Hg2TeSe [P-4m2] | revPBE+D3(BJ) | ΔH_mix relative to HgTe (F-43m) and HgSe (F-43m): 9.388 meV per atom